DFT results

ScZr4ZnSb2 [I4/mcm] was studied in r2SCAN+rVV10, where its mean formation energy of a set of vacancies equals 2.20 eV.

Ni1 Si3 Y2 [Fmmm] was studied in r2SCAN meta-GGA, where its mean formation energy of a set of vacancies equals 2.32 eV.

Zr6GeSi [Amm2] was studied in r2SCAN meta-GGA, where its mean formation energy of a set of vacancies equals 2.57 eV.

Within r2SCAN meta-GGA, Si4 Y5 [Pnma] is found to have a mean formation energy of a set of vacancies of 1.21 eV.

Within r2SCAN meta-GGA, Ni5 Zr1 [P63mc] is found to have a mean formation energy of a set of vacancies of 1.87 eV.

Within r2SCAN meta-GGA, Ge5 La2 Ru3 [Ibam] is found to have a mean formation energy of a set of vacancies of 1.62 eV.

hexagonal Mn5Si3 [P63/mcm] was studied in r2SCAN meta-GGA, where its mean formation energy of a set of vacancies equals 1.60 eV.

Ge3 Ta5 [I4/mcm] was studied in r2SCAN meta-GGA, where its mean formation energy of a set of vacancies equals 1.68 eV.